Calculated properties

Crystal & Case & Method & Result \\
\hline
gaseous YCp3(NCMe) & NCMe: acetonitrile & PBE0-D3(BJ) & shortest Y-C distance (centre to ligand) 2.682 Å; longest Y-C distance (centre to ligand) 2.737 Å; Y-N distance (centre to ligand) 2.465 Å; intrinsic atomic orbital charge on the central Y 1.17 e; Bader charge on the central Y 1.97 e \\
gaseous YCp2 & name: bis(cyclopentadienyl)yttrium & ωB97X-D3(BJ) & shortest Y-C distance (center to ligand) 2.606 Å; longest Y-C distance (center to ligand) 2.619 Å; Cp-Y-Cp angle 136 degrees \\